At the r²SCAN level, an In atom (with a share of the trapped electrons; neighbours O at 2.10, 2.12, 2.18 and 2.34 Å; nearest metal In at 2.93 Å; 1.58 Å from the defect) at an O vacancy holding one H (charge -1; as H on metal; the missing O was bonded to 2 In, 1 Ga and 1 Zn; nearest metals In at 1.6 Å, In at 2.0 Å, Zn at 2.2 Å, Ga at 3.3 Å and Ga at 3.4 Å) in amorphous InGaZnO4 (remark: such values missed their lab check, which had only other elements; a learned potential made the glass; metals trap two of the electrons, and in HSE06 such forms are almost never as stable as charge +1) shows a nuclear quadrupole interaction constant C_Q(¹¹⁵In) of 245 MHz and a quadrupolar asymmetry of 0.34. According to LAK on r2SCAN geometries, an In atom (bonded to 6 O; 3.22 Å from the defect) at interstitial H (charge -1; as H on metal; nearest metals Zn at 1.7 Å, In at 2.0 Å, Zn at 2.7 Å, In at 2.8 Å and In at 3.2 Å) in amorphous In-Zn-O with In:Zn = 2:1 (remark: such values missed their lab check, which had only other elements; a learned potential made the glass; usually not the lowest form at this charge) has a nuclear quadrupole interaction constant C_Q(¹¹⁵In) of -213 MHz. At the HSE06 on r2SCAN geometries level, an In atom (bonded to 6 O; to 5 O without the defect; 3.86 Å from the defect) at interstitial H (charge -1; as a hydroxyl; nearest metals In at 2.4 Å, In at 2.5 Å, In at 2.6 Å, In at 2.8 Å and In at 3.1 Å) in amorphous-phase In2O3 (remark: such values missed their lab check, which had only other elements; a learned potential made the glass; the structure isn't a minimum in HSE06; metals trap two of the electrons, and in HSE06 such forms are almost never as stable as charge +1; includes a lasting rearrangement of the glass; the sign means little, as η is near 1) shows a nuclear quadrupole interaction constant C_Q(¹¹⁵In) of 183 MHz. According to r²SCAN, an In atom (bonded to 6 O; 3.48 Å from the defect) at interstitial H (charge -1; as a hydroxyl; nearest metals Zn at 2.6 Å, In at 2.6 Å, Zn at 3.0 Å, In at 3.0 Å and In at 3.2 Å) in amorphous In-Ga-Zn oxide (In:Ga:Zn = 5:1:3) (remark: such values missed their lab check, which had only other elements; a learned potential made the glass; it may ionize in a larger cell; metals trap two of the electrons, and in HSE06 such forms are almost never as stable as charge +1; includes a lasting rearrangement of the glass) has a nuclear quadrupole interaction constant C_Q(¹¹⁵In) of -160 MHz and a quadrupolar asymmetry of 0.28. At the HSE06 on r2SCAN geometries level, an In atom (bonded to 4 O; to 5 O without the defect; 2.61 Å from the defect) at an O vacancy holding one H (charge +1; as H on metal; the missing O was bonded to 3 In and 1 Zn; nearest metals Zn at 2.1 Å, In at 2.1 Å, In at 2.6 Å, In at 3.1 Å and In at 3.2 Å) in amorphous In-Zn-O with In:Zn = 1:2 (remark: such values missed their lab check, which had only other elements; a learned potential made the glass) shows a nuclear quadrupole interaction constant C_Q(¹¹⁵In) of 321 MHz. At the r²SCAN level, an In atom (bonded to 6 O; 3.18 Å from the defect) at interstitial H (charge -1; as a hydroxyl; nearest metals Ga at 2.5 Å, In at 2.6 Å, In at 2.8 Å, In at 2.9 Å and In at 3.0 Å) in amorphous In-Ga-O with In:Ga = 1:1 (remark: such values missed their lab check, which had only other elements; a learned potential made the glass; metals trap two of the electrons, and in HSE06 such forms are almost never as stable as charge +1; includes a lasting rearrangement of the glass; the sign means little, as η is near 1) shows a nuclear quadrupole interaction constant C_Q(¹¹⁵In) of 207 MHz and a quadrupolar asymmetry of 0.99. At the HSE06 on r2SCAN geometries level, an In atom (neighbours O at 2.05, 2.08, 2.11, 2.19 and 2.33 Å; nearest metal In at 3.17 Å; 2.08 Å from the defect) at an O vacancy (charge +2; the missing O was bonded to 1 In and 2 Ga; nearest metals Ga at 2.0 Å, In at 2.1 Å, Ga at 2.3 Å, Zn at 2.7 Å and In at 3.4 Å) in amorphous In-Ga-Zn oxide (In:Ga:Zn = 3:1:1) (remark: such values missed their lab check, which had only other elements; a learned potential made the glass; the sign means little, as η is near 1) shows a nuclear quadrupole interaction constant C_Q(¹¹⁵In) of -290 MHz and a quadrupolar asymmetry of 0.93. According to LAK on r2SCAN geometries, an In atom (bonded to 6 O; 2.47 Å from the defect) at interstitial H (charge -1; as H on metal; nearest metals Ga at 1.6 Å, In at 2.5 Å, Ga at 3.0 Å, Ga at 3.2 Å and Ga at 3.5 Å) in amorphous In-Ga-O with In:Ga = 1:5 (remark: such values missed their lab check, which had only other elements; a learned potential made the glass; usually not the lowest form at this charge) has a nuclear quadrupole interaction constant C_Q(¹¹⁵In) of 112 MHz. According to HSE06 on r2SCAN geometries, an In atom (bonded to 5 O; to 6 O without the defect; 2.61 Å from the defect) at an O vacancy (charge +2; the missing O was bonded to 3 In; nearest metals In at 1.9 Å, In at 2.1 Å, In at 2.6 Å, Zn at 2.9 Å and Zn at 3.3 Å) in amorphous In-Zn-O with In:Zn = 1:1 (remark: such values missed their lab check, which had only other elements; a learned potential made the glass) has a nuclear quadrupole interaction constant C_Q(¹¹⁵In) of -178 MHz. According to LAK on r2SCAN geometries, an In atom (bonded to 6 O at 2.07 to 2.49 Å) in amorphous In-Ga-O with In:Ga = 3:1 (defect-free, quenched sample 2) (remark: such values missed their lab check, which had only other elements; a learned potential made the glass) has a nuclear quadrupole interaction constant C_Q(¹¹⁵In) of -285 MHz. At the LAK on r2SCAN geometries level, an In atom (with a share of the trapped electrons; neighbours O at 2.10, 2.12, 2.13, 2.28 and 2.44 Å; nearest metal In at 3.20 Å; 2.17 Å from the defect) at an O vacancy (charge 0; the missing O was bonded to 2 In and 2 Zn; nearest metals In at 1.8 Å, In at 2.2 Å, Zn at 2.4 Å, Zn at 3.0 Å and Zn at 3.4 Å) in amorphous In-Ga-Zn oxide (In:Ga:Zn = 1:1:4) (remark: such values missed their lab check, which had only other elements; a learned potential made the glass; it may ionize in a larger cell) shows a nuclear quadrupole interaction constant C_Q(¹¹⁵In) of 225 MHz and a quadrupolar asymmetry of 0.60. According to r²SCAN, an In atom (bonded to 5 O; 3.06 Å from the defect) at interstitial H (charge +1; as a hydroxyl; nearest metals Ga at 2.3 Å, In at 2.5 Å, Ga at 2.7 Å, Ga at 2.8 Å and In at 3.1 Å) in amorphous In-Ga-O with In:Ga = 1:2 (remark: such values missed their lab check, which had only other elements; a learned potential made the glass) has a nuclear quadrupole interaction constant C_Q(¹¹⁵In) of 299 MHz and a quadrupolar asymmetry of 0.52. At the r²SCAN level, an In atom (bonded to 6 O; 2.79 Å from the defect) at interstitial H (charge -1; as a hydroxyl; nearest metals Ga at 2.4 Å, Zn at 2.6 Å, In at 2.8 Å, In at 2.9 Å and Ga at 3.2 Å) in a-InGaZnO (In:Ga:Zn = 1:4:1) (remark: such values missed their lab check, which had only other elements; a learned potential made the glass; metals trap two of the electrons, and in HSE06 such forms are almost never as stable as charge +1; the sign means little, as η is near 1) shows a nuclear quadrupole interaction constant C_Q(¹¹⁵In) of 128 MHz and a quadrupolar asymmetry of 0.92. At the HSE06 on r2SCAN geometries level, an In atom (bonded to 6 O; 3.59 Å from the defect) at an O vacancy (charge +2; the missing O was bonded to 1 In, 1 Ga and 1 Zn; nearest metals Zn at 2.0 Å, Ga at 2.5 Å, In at 2.5 Å, Zn at 3.2 Å and Ga at 3.6 Å) in a-InGaZnO (In:Ga:Zn = 4:2:3) (remark: such values missed their lab check, which had only other elements; a learned potential made the glass) shows a nuclear quadrupole interaction constant C_Q(¹¹⁵In) of -215 MHz. According to HSE06 on r2SCAN geometries, an In atom (with a share of the trapped electrons; neighbours O at 2.16, 2.22, 2.25, 2.27 and 2.61 Å; nearest metal In at 2.73 Å; 5.83 Å from the defect) at an O vacancy holding one H (charge -1; as H on metal; the missing O was bonded to 3 In and 1 Zn; nearest metals Zn at 1.6 Å, In at 2.1 Å, In at 2.2 Å, In at 3.6 Å and In at 3.7 Å) in a-InGaZnO (In:Ga:Zn = 4:1:1) (remark: such values missed their lab check, which had only other elements; a learned potential made the glass; it may ionize in a larger cell; metals trap two of the electrons, and in HSE06 such forms are almost never as stable as charge +1; includes a lasting rearrangement of the glass) has a nuclear quadrupole interaction constant C_Q(¹¹⁵In) of -269 MHz and a quadrupolar asymmetry of 0.76. According to r2SCAN with semicore states, an In atom (bonded to 6 O at 2.04 to 2.30 Å) in a-InGaZnO (In:Ga:Zn = 1:1:2) (defect-free, quenched sample 2) (remark: such values missed their lab check, which had only other elements; a learned potential made the glass) has a nuclear quadrupole interaction constant C_Q(¹¹⁵In) of -326 MHz. At the HSE06 on r2SCAN geometries level, an In atom (bonded to 4 O; to 5 O without the defect; 2.63 Å from the defect) at an O vacancy (charge 0; the missing O was bonded to 3 In and 1 Ga; nearest metals In at 1.8 Å, Ga at 1.9 Å, In at 2.6 Å, In at 3.4 Å and In at 3.6 Å) in a-InGaZnO (In:Ga:Zn = 2:1:1) (remark: such values missed their lab check, which had only other elements; a learned potential made the glass) shows a nuclear quadrupole interaction constant C_Q(¹¹⁵In) of 353 MHz. According to HSE06 on r2SCAN geometries, an In atom (neighbours O at 2.12, 2.18, 2.24, 2.26 and 2.30 Å; H at 1.85 Å; nearest metal In at 3.09 Å; 1.85 Å from the defect) at an O vacancy holding one H (charge +1; as H on metal; the missing O was bonded to 3 In; nearest metals In at 2.1 Å, In at 2.3 Å, In at 2.6 Å, In at 2.9 Å and In at 3.3 Å) in a-InGaZnO (In:Ga:Zn = 5:1:6) (remark: such values missed their lab check, which had only other elements; a learned potential made the glass) has a nuclear quadrupole interaction constant C_Q(¹¹⁵In) of 209 MHz and a quadrupolar asymmetry of 0.22. At the HSE06 on r2SCAN geometries level, an In atom (bonded to 6 O at 2.11 to 2.32 Å) in a-InGaZnO (In:Ga:Zn = 3:1:2) (defect-free, quenched sample 5) (remark: such values missed their lab check, which had only other elements; a learned potential made the glass) shows a nuclear quadrupole interaction constant C_Q(¹¹⁵In) of 128 MHz. At the HSE06 on r2SCAN geometries level, an In atom (bonded to 6 O; 3.99 Å from the defect) at interstitial H (charge -1; as a hydroxyl; nearest metals Ga at 2.3 Å, Ga at 2.4 Å, Ga at 2.5 Å, In at 2.5 Å and In at 2.8 Å) in a-InGaZnO (In:Ga:Zn = 2:3:1) (remark: such values missed their lab check, which had only other elements; a learned potential made the glass; it may ionize in a larger cell; metals trap two of the electrons, and in HSE06 such forms are almost never as stable as charge +1; the sign means little, as η is near 1) shows a nuclear quadrupole interaction constant C_Q(¹¹⁵In) of 133 MHz. At the LAK on r2SCAN geometries level, an In atom (bonded to 5 O at 2.07 to 2.29 Å) in amorphous In-Ga-Zn oxide (In:Ga:Zn = 10:1:1) (defect-free, quenched sample 4) (remark: such values missed their lab check, which had only other elements; a learned potential made the glass) shows a nuclear quadrupole interaction constant C_Q(¹¹⁵In) of -270 MHz. At the HSE06 on r2SCAN geometries level, an In atom (bonded to 5 O; to 6 O without the defect; 2.95 Å from the defect) at an O vacancy holding one H (charge +1; as H on metal; the missing O was bonded to 1 In, 1 Ga and 1 Zn; nearest metals Ga at 1.7 Å, Zn at 1.9 Å, In at 2.9 Å, Zn at 3.5 Å and Ga at 3.5 Å) in amorphous In-Ga-Zn oxide (In:Ga:Zn = 1:2:1) (remark: such values missed their lab check, which had only other elements; a learned potential made the glass; includes a lasting rearrangement of the glass) shows a nuclear quadrupole interaction constant C_Q(¹¹⁵In) of 372 MHz. At the r²SCAN level, an In atom (bonded to 6 O; 3.08 Å from the defect) at interstitial H (charge -1; as H on metal; nearest metals Ga at 1.8 Å, In at 2.0 Å, Zn at 2.4 Å, In at 2.5 Å and Ga at 2.8 Å) in a-InGaZnO (In:Ga:Zn = 3:2:1) (remark: such values missed their lab check, which had only other elements; a learned potential made the glass; usually not the lowest form at this charge; includes a lasting rearrangement of the glass) shows a nuclear quadrupole interaction constant C_Q(¹¹⁵In) of 174 MHz and a quadrupolar asymmetry of 0.23. According to LAK on r2SCAN geometries, an In atom (bonded to 5 O; 3.28 Å from the defect) at an O vacancy holding two H (charge 0; as two H on metals; the missing O was bonded to 3 In; nearest metals In at 2.0 Å, In at 2.1 Å, In at 2.3 Å, In at 2.8 Å and In at 3.3 Å) in amorphous In-Zn-O with In:Zn = 5:1 (remark: such values missed their lab check, which had only other elements; a learned potential made the glass) has a nuclear quadrupole interaction constant C_Q(¹¹⁵In) of 171 MHz.